Calculated properties

SiC (space group P6₃mc), interstitial helium at the basal 90° Shockley partial with an carbon core, 4H polytype, Burgers vector 1/3⟨1-100⟩, line along ⟨11-20⟩, glide plane (0001), core structure: glide set, with the single-period reconstruction, one defect per 12.3 Å of line
functional: HSE06 on r2SCAN geometries
remark: the same calculation in r2SCAN missed its lab check in Si; the clean core has a lower form, which was corrected for
binding energy to the dislocation (positive if they attract, Fermi level 0.51 eV above the valence band): 0.66 eV
binding energy to the dislocation (positive if they attract, Fermi level 2.61 eV above the valence band): 0.66 eV

GaP (space group F4̄3m), Li interstitial at the P-core Lomer dislocation, Burgers vector 1/2⟨110⟩, line along ⟨110⟩, glide plane (001), core structure: 5/7 ring, one defect per 15.4 Å of line
functional: DFT (r2SCAN)
remark: this method missed its lab check in Si; may be much too strong, as the cell's other dislocations add to the shear; the core shifts or is rebuilt, so it depends on the defects' spacing; includes the potential of a charged line, which depends on the cell; the crystal between the cell's cores is strongly sheared
binding energy to the dislocation (positive if they attract, Fermi level 0.34 eV above the valence band): -0.07 eV
binding energy to the dislocation (positive if they attract, Fermi level 1.14 eV above the valence band): 0.67 eV

Si (space group Fd-3m), Nb on Si's site at the 90° Shockley partial, Burgers vector 1/6⟨112⟩, line along ⟨110⟩, glide plane (111), core structure: glide set, with the double-period reconstruction, one defect per 15.4 Å of line
functional: HSE06 on r2SCAN geometries
remark: the same calculation in r2SCAN missed its lab check
binding energy to the dislocation (positive if they attract, Fermi level 0.09 eV above the valence band): 1.31 eV
binding energy to the dislocation (positive if they attract, Fermi level 0.97 eV above the valence band): 1.33 eV

CdTe (space group F4̄3m), vacant Cd site at the Te-core 30° Shockley partial dislocation, Burgers vector 1/6⟨112⟩, line direction ⟨110⟩, glide plane (111), lowest-energy core found, one defect per 18.5 Å of line
functional: DFT (r2SCAN)
remark: this method missed its lab check in Si
binding energy to the dislocation (positive if they attract, Fermi level 57% of the way up the gap, charge 0 at the core and -2 in the bulk): 0.61 eV
binding energy to the dislocation (positive if they attract, charge 0): 1.50 eV
binding energy to the dislocation (positive if they attract, charge -2): -0.36 eV

AlSb (space group F4̄3m), Sb on Al's site at the Sb core of the 30° Shockley partial, Burgers vector 1/6⟨112⟩, line along ⟨110⟩, glide plane (111), core structure: glide set, with its core atoms paired along the line, one defect per 17.5 Å of line
functional: HSE06 on r2SCAN geometries
remark: the same calculation in r2SCAN missed its lab check in Si
binding energy to the dislocation (positive if they attract, charge 0): 0.84 eV

Ge (space group Fd-3m), interstitial Pd at the 30° Shockley partial, Burgers vector 1/6⟨112⟩, line along ⟨110⟩, glide plane (111), core structure: glide set, with its core atoms paired along the line, one defect per 16.1 Å of line
functional: DFT (r2SCAN)
remark: this method missed its lab check in Si
binding energy to the dislocation (positive if they attract, charge 0): 0.77 eV

InP (space group F4̄3m), V_P defect at the 30° Shockley partial with P core, Burgers vector 1/6⟨112⟩, line along ⟨110⟩, glide plane (111), core structure: glide set, with its core atoms paired along the line, one defect per 16.7 Å of line
functional: DFT (r2SCAN)
remark: this method missed its lab check in Si
binding energy to the dislocation (positive if they attract, charge 0): 1.10 eV

GaAs (space group F4̄3m), interstitial Ni at the Ga core of the 60° perfect dislocation, Burgers vector 1/2⟨110⟩, line along ⟨110⟩, glide plane (111), core structure: glide set, with a 5/7 ring and a single period, one defect per 16.0 Å of line
functional: HSE06 on r2SCAN geometries
remark: the same calculation in r2SCAN missed its lab check in Si
binding energy to the dislocation (positive if they attract, charge 0): 0.77 eV

Pd (space group Fm3̄m), S_i at the pure edge dislocation, b = (1/2)⟨110⟩,, dislocation with b = 1/2⟨110⟩ lying along ⟨112⟩ in the (111) slip plane, defect–image distance 9.5 Å along the line
functional: DFT-PBEsol
remark: the same calculation in r2SCAN missed its lab check in other metals
binding energy to the dislocation (positive if they attract): 1.49 eV

C (space group Fd3̄m), Na on an interstitial site at the 90° Lomer dislocation, Burgers vector 1/2⟨110⟩, line along ⟨110⟩, glide plane (001), core structure: 5/7 ring, one defect per 10.1 Å of line
functional: dielectric-dependent r2SCAN hybrid on r2SCAN geometries
remark: the same calculation in r2SCAN missed its lab check in Si; the crystal between the cell's cores is strongly sheared
binding energy to the dislocation (positive if they attract, Fermi level at mid-gap, charge 0 at the core and +1 in the bulk): 10.19 eV

Ag (space group Fm3̄m), substitutional S (Ag site) at the 1/2⟨110⟩ dislocation of edge character, dislocation with b = 1/2⟨110⟩ lying along ⟨112⟩ in the (111) slip plane, defect–image distance 9.9 Å along the line
functional: DFT-PBEsol
remark: the same calculation in r2SCAN missed its lab check
binding energy to the dislocation (positive if they attract): 0.21 eV

Nb (space group Im3̄m), Pt solute substituting for Nb at the screw dislocation with Burgers vector 1/2⟨111⟩, dislocation with b = 1/2⟨111⟩ lying along ⟨111⟩, defect–image distance 8.5 Å along the line
functional: DFT-PBEsol
remark: the same calculation in r2SCAN missed its lab check in other metals; only the best place tried, as it's hardly bound or is repelled
binding energy to the dislocation (positive if they attract): -0.10 eV

GaN (space group P6₃mc), beryllium on the gallium site at the undissociated basal-plane screw dislocation, Burgers vector 1/3⟨11-20⟩, line along ⟨11-20⟩, core structure: shuffle set, in the middle of a six-membered ring, one defect per 12.7 Å of line
functional: dielectric-dependent r2SCAN hybrid on r2SCAN geometries
remark: the same calculation in r2SCAN missed its lab check in Si
binding energy to the dislocation (positive if they attract, charge -1): 0.86 eV

BAs (space group F-43m), Si on B's site at the As core of the 30° Shockley partial, Burgers vector 1/6⟨112⟩, line along ⟨110⟩, glide plane (111), core structure: glide set, with its core atoms paired along the line, one defect per 13.5 Å of line
functional: HSE06 on r2SCAN geometries
remark: the same calculation in r2SCAN missed its lab check in Si; includes the potential of a charged line, which depends on the cell
binding energy to the dislocation (positive if they attract, Fermi level at mid-gap, charge -1 at the core and +1 in the bulk): 0.77 eV
binding energy to the dislocation (positive if they attract, charge +1): 0.37 eV

W (space group Im-3m), Ag on W's site at the ⟨100⟩ edge dislocation, Burgers vector ⟨100⟩, line along ⟨011⟩, glide plane (011), one defect per 8.9 Å of line
functional: RPBE on PBEsol geometries
remark: the same calculation in r2SCAN missed its lab check
binding energy to the dislocation (positive if they attract): 1.68 eV

ZnS (space group F4̄3m), substitutional Cu on the Zn site at the Zn-core 30° Shockley partial, Burgers vector 1/6⟨112⟩, line along ⟨110⟩, glide plane (111), core structure: glide set, unreconstructed, one defect per 15.2 Å of line
functional: HSE06 on r2SCAN geometries
remark: the same calculation in r2SCAN missed its lab check in Si; includes the potential of a charged line, which depends on the cell
binding energy to the dislocation (positive if they attract, charge -1): 1.13 eV

GaSb (space group F4̄3m), substitutional Mg on the Ga site at the Ga-core 90° Shockley partial, Burgers vector 1/6⟨112⟩, line along ⟨110⟩, glide plane (111), core structure: glide set, with the double-period reconstruction, one defect per 17.3 Å of line
functional: HSE06 on r2SCAN geometries
remark: the same calculation in r2SCAN missed its lab check in Si; includes the potential of a charged line, which depends on the cell; an electronic state is unsure
binding energy to the dislocation (positive if they attract, charge -1): 0.20 eV

AlN (space group P6₃mc), N-site Se at an a+c mixed threading dislocation (TMD), 1/3⟨11-23⟩ dislocation on (11̄00), line parallel to [0001], energetically preferred core among those found, defect–defect distance along the line 10.0 Å
functional: HSE06 on r2SCAN geometries
remark: the same calculation in r2SCAN missed its lab check in Si; the core shifts or is rebuilt, so it depends on the defects' spacing; may not be converged with the cell's size
binding energy to the dislocation (positive if they attract, Fermi level 1.35 eV above the valence band): 3.14 eV
binding energy to the dislocation (positive if they attract, Fermi level 4.15 eV above the valence band): 5.60 eV